Computed values

Within r²SCAN, the (100) surface plane of Co3Ni4V (I4/mmm, tetragonal) (6.9 Å thick film) (remark: doubtful) is found to have a specific surface energy of 2.58 J/m2.